| compound | symmetry | theory | plasma energy ħω_p [eV] | √⟨v_F²⟩ [×10⁵ m/s] | interconnect figure of merit ρλ [×10⁻¹⁶ Ω m²] | plasma frequency along the direction where it is lowest [eV] | ħω_p (max) [eV] | ρ × λ (best axis) [×10⁻¹⁶ Ω m²] |
|---|---|---|---|---|---|---|---|---|
| tetragonal Ba<sub>2</sub>Au<sub>3</sub>InAl<sub>4</sub> | No. 115 | r²SCAN | 4.20 | 5.61 | 16.6 | 2.54 | 4.82 | 12.7 |
| orthorhombic Mg<sub>2</sub>In | No. 71 | r²SCAN | 7.66 | 12.8 | 11.5 | 7.54 | 7.77 | 11.1 |